According to BEEF-vdW on rev-vdW-DF2 geometries, an ordered monolayer of the phosphonic acid C6H7O3P (R-PO(OH)2 → RPO3H* + ½ H2, R = phenyl) on adsorbate-free Ni(111) surface (3.21 molecules/nm², 1 per cell) (remark: not checked against measurements) has a reaction energy per molecule (from the uncoated surface and the gas, negative if favourable) of -1.14 eV and a work function of the uncoated surface of 5.28 eV.

According to optB88-vdW on rev-vdW-DF2 geometries, an ordered monolayer of the phosphonic acid C4H11O3P (R-PO(OH)2 → RPO3H* + H*, R = butyl, H* on a surface anion) on pristine RuO₂(110) (5.1 molecules/nm², 2 per cell) (remark: not checked against measurements; r2SCAN+rVV10's magnetism here may be an artefact; not every molecule is bonded to the surface; a proton has passed between the heads, so the equation gives their average form; without spin, though the layer may be magnetic) has a reaction energy per molecule (from the uncoated surface and the gas, negative if favourable) of -2.94 eV.

At the r2SCAN+rVV10 on rev-vdW-DF2 geometries level, an ordered monolayer of the thiol C7H8S (R-SH → RS* + H*, R = benzyl, H* on a surface anion) on bare rutile TiO₂(110) (3.49 molecules/nm², 2 per cell) (remark: not checked against measurements; sensitive to the slab's thickness; protons moved, so the layer isn't quite the equation's product) shows a reaction energy per molecule (from the uncoated surface and the gas, negative if favourable) of -1.40 eV.

According to BEEF-vdW on rev-vdW-DF2 geometries, an ordered monolayer of the phosphonic acid C12H24F3O3P (R-PO(OH)2 → RPO3H* + H*, R = 12,12,12-trifluorododecyl, H* on a surface anion) on bare rutile SnO2(110) (4.66 molecules per nm², 2 per cell) (remark: not checked against measurements; sensitive to the slab's thickness; not every molecule is bonded to the surface) has a reaction energy per molecule (from the uncoated surface and the gas, negative if favourable) of -2.70 eV.

According to optB88-vdW on rev-vdW-DF2 geometries, an ordered monolayer of the thiol C10H5F17S (R-SH → RS* + ½ H2, R = 1H,1H,2H,2H-perfluorodecyl) on bare Pt(111) (3 molecules per nm², 1 per cell) (remark: not checked against measurements) has a reaction energy per molecule (from the uncoated surface and the gas, negative if favourable) of -2.59 eV.

According to optB88-vdW on rev-vdW-DF2 geometries, an ordered monolayer of the carboxylic acid C11H5F17O2 (R-COOH → RCOO* + ½ H2, R = 1H,1H,2H,2H-perfluorodecyl) on adsorbate-free Ir(111) surface (3.14 molecules/nm², 2 per cell) (remark: not checked against measurements; a thicker slab probably binds a little more strongly) has a reaction energy per molecule (from the uncoated surface and the gas, negative if favourable) of -1.92 eV.

According to BEEF-vdW on rev-vdW-DF2 geometries, an ordered monolayer of the thiol C12H23F3S (R-SH → RS* + ½ H2, R = 12,12,12-trifluorododecyl) on bare Al(111) (4.15 molecules per nm², 2 per cell) (remark: not checked against measurements; a thicker slab binds a little more weakly) has a reaction energy per molecule (from the uncoated surface and the gas, negative if favourable) of -1.89 eV.

According to r2SCAN+rVV10 on rev-vdW-DF2 geometries, an ordered monolayer of the carboxylic acid C9H18O2 (R-COOH → RCOO* + ½ H2, R = octyl) on adsorbate-free Pd(111) surface (3.81 molecules/nm², 1 per cell) (remark: not checked against measurements; r2SCAN+rVV10's magnetism here may be an artefact) has a reaction energy per molecule (from the uncoated surface and the gas, negative if favourable) of -1.09 eV and a work function of the uncoated surface of 5.34 eV.

At the optB88-vdW on rev-vdW-DF2 geometries level, an ordered monolayer of the amine C12H27N (R-NH2 → RNH2*, R = dodecyl) on bare tetragonal SrTiO3(001), TiO2-ended (4.95 molecules/nm², 3 per cell) (remark: not checked against measurements) shows a reaction energy per molecule (from the uncoated surface and the gas, negative if favourable) of -2.45 eV.

According to BEEF-vdW on rev-vdW-DF2 geometries, an ordered monolayer of the alcohol C8H18O (R-OH → RO* + ½ H2, R = octyl) on bare Mo(110) (4.09 molecules per nm², 2 per cell) (remark: not checked against measurements) has a reaction energy per molecule (from the uncoated surface and the gas, negative if favourable) of -1.90 eV and a work function of the uncoated surface of 4.80 eV.

At the optB88-vdW on rev-vdW-DF2 geometries level, an ordered monolayer of the silanetriol C8H20O3Si (O-H* + R-Si(OH)3 → O-Si(OH)2R* + H2O, R = octyl) on hydroxylated monoclinic ZrO₂ (1̄11) with a bridging OH coverage of 4.5 per nm² (4.51 molecules/nm², 2 per cell) (remark: not checked against measurements; the silanes aren't cross-linked; includes a rearrangement of the surface) shows a reaction energy per molecule (from the uncoated surface and the gas, negative if favourable) of -1.92 eV.

At the r2SCAN+rVV10 on rev-vdW-DF2 geometries level, an ordered monolayer of the carboxylic acid C7HF5O2 (R-COOH → RCOO* + H*, R = pentafluorophenyl, H* on a surface anion) on clean wurtzite ZnO(101̄0) slab (2.39 molecules/nm², 2 per cell) (remark: not checked against measurements) shows a reaction energy per molecule (from the uncoated surface and the gas, negative if favourable) of -3.08 eV.

According to r2SCAN+rVV10 on rev-vdW-DF2 geometries, an ordered monolayer of the thiol C12H26S (R-SH → RS* + ½ H2, R = dodecyl) on adsorbate-free Re(0001) surface (3.81 molecules/nm², 1 per cell) (remark: not checked against measurements) has a reaction energy per molecule (from the uncoated surface and the gas, negative if favourable) of -3.30 eV and a work function of the uncoated surface of 5.19 eV.

According to optB88-vdW on rev-vdW-DF2 geometries, an ordered monolayer of the thiol C6HF5S (R-SH → RS* + ½ H2, R = pentafluorophenyl) on bare Ru(0001) (3.97 molecules per nm², 2 per cell) (remark: not checked against measurements) has a reaction energy per molecule (from the uncoated surface and the gas, negative if favourable) of -2.44 eV.

At the r2SCAN+rVV10 on rev-vdW-DF2 geometries level, an ordered monolayer of the carboxylic acid C12H22O2 (R-COOH → RCOO* + H*, R = undec-10-enyl, H* on a surface anion) on pristine AlN(101̄0) (4.32 molecules/nm², 2 per cell) (remark: not checked against measurements) shows a reaction energy per molecule (from the uncoated surface and the gas, negative if favourable) of -4.97 eV.

At the BEEF-vdW on rev-vdW-DF2 geometries level, an ordered monolayer of the amine C4H11N (R-NH2 → RNH2*, R = butyl) on bare θ-TaN(0001), Ta termination (5.38 molecules/nm², 2 per cell) (remark: not checked against measurements; the uncoated surface has a lower, rebuilt form) shows a reaction energy per molecule (from the uncoated surface and the gas, negative if favourable) of -0.85 eV.

According to optB88-vdW on rev-vdW-DF2 geometries, an ordered monolayer of the phosphonic acid C8H19O3P (R-PO(OH)2 → RPO3H* + H*, R = octyl, H* on a surface anion) on bare rutile GeO₂(110) (2.8 molecules/nm², 1 per cell) (remark: not checked against measurements; sensitive to the slab's thickness) has a reaction energy per molecule (from the uncoated surface and the gas, negative if favourable) of -3.90 eV.

At the optB88-vdW on rev-vdW-DF2 geometries level, an ordered monolayer of the phosphonic acid C2H7O3P (R-PO(OH)2 → RPO3H* + ½ H2, R = ethyl) on adsorbate-free Rh(111) surface (3.22 molecules/nm², 1 per cell) (remark: not checked against measurements) shows a reaction energy per molecule (from the uncoated surface and the gas, negative if favourable) of -1.77 eV.

At the rev-vdW-DF2 level, an ordered monolayer of the alcohol C12H26O (R-OH → RO* + ½ H2, R = dodecyl) on adsorbate-free Au(111) surface (5.49 molecules/nm², 2 per cell) (remark: not checked against measurements; without the herringbone reconstruction) shows a reaction energy per molecule (from the uncoated surface and the gas, negative if favourable) of -0.11 eV, a reaction energy per area (from the uncoated surface and the gas, negative if favourable) of -0.6 eV/nm² and a work function of the uncoated surface of 5.47 eV.

At the r2SCAN+rVV10 on rev-vdW-DF2 geometries level, an ordered monolayer of the silanetriol C7H10O3Si (O-H* + R-Si(OH)3 → O-Si(OH)2R* + H2O, R = benzyl) on β-Si3N4(0001) with 6.0 OH and 6.0 NH per nm² (4 molecules per nm², 2 per cell) (remark: not checked against measurements; the silanes aren't cross-linked; the uncoated surface has a lower, rebuilt form) shows a reaction energy per molecule (from the uncoated surface and the gas, negative if favourable) of -0.87 eV.

At the optB88-vdW on rev-vdW-DF2 geometries level, an ordered monolayer of the phosphonic acid C4H11O3P (R-PO(OH)2 → RPO3H* + H*, R = butyl, H* on a surface anion) on bare MgO(100) (4.55 molecules per nm², 2 per cell) (remark: not checked against measurements; protons moved, so the layer isn't quite the equation's product; the molecules pull a cation off the surface, and may etch it) shows a reaction energy per molecule (from the uncoated surface and the gas, negative if favourable) of -3.12 eV.

At the rev-vdW-DF2 level, an ordered monolayer of the thiol C7H8S (R-SH → RS* + H*, R = benzyl, H* on a surface anion) on bare α-Al2O3(0001) (2.56 molecules per nm², 1 per cell) (remark: not checked against measurements) shows a reaction energy per molecule (from the uncoated surface and the gas, negative if favourable) of -2.27 eV and a reaction energy per area (from the uncoated surface and the gas, negative if favourable) of -5.8 eV/nm².

At the r2SCAN+rVV10 on rev-vdW-DF2 geometries level, an ordered monolayer of the phosphonic acid C4H11O3P (R-PO(OH)2 → RPO3H* + ½ H2, R = butyl) on adsorbate-free Ti(0001) surface (3.37 molecules/nm², 1 per cell) (remark: not checked against measurements; r2SCAN+rVV10's magnetism here may be an artefact; a packing that reacted further is lower, so the layer may not last; without spin, though the layer may be magnetic) shows a reaction energy per molecule (from the uncoated surface and the gas, negative if favourable) of -4.48 eV.

According to BEEF-vdW on rev-vdW-DF2 geometries, an ordered monolayer of the carboxylic acid C13H26O2 (R-COOH → RCOO* + H*, R = dodecyl, H* on a surface anion) on bare hex-La₂O₃(0001) (4.99 molecules/nm², 2 per cell) (remark: not checked against measurements; includes a rearrangement of the surface) has a reaction energy per molecule (from the uncoated surface and the gas, negative if favourable) of -1.43 eV.